Calculated properties

PBE predicts that SnMg$_4$GeSi$_2$N$_8$ [P1] has a calculated energy band gap of 2.85 eV.
r²SCAN gives Ti$_3$ZrSi$_8$ [Amm2] (ε_[100] = +0.75%, uniaxial) a unit-cell edge length a of 7.230 Å, a lattice parameter b of 3.567 Å, a unit-cell edge length c of 13.87 Å, a crystallographic density D$_x$ of 4.267 g/cm^3, a mean nearest-neighbour (NN) spacing of 2.509 Å and a min. Si–1NN distance of 2.362 Å.